Sc2VC2N in P63/mmc
functional: r2SCAN
volume per atom: 11 Å³ per atom

BiAuTe in C2/c
functional: r2SCAN+rVV10
volume per atom: 29 Å³ per atom

Ba2O8PdV2 in #12
functional: r2SCAN
volume per atom: 18 Å³ per atom

MoSb2 in #12
functional: r2SCAN+rVV10
volume per atom: 21 Å³ per atom